{"compound": "Ba2MgN6H12", "space_group": "R-3", "system": "(10-17) face", "method": "DFT (r2SCAN)", "remark": "perhaps lowered by a distortion", "surface energy [J/m2]": 0.15}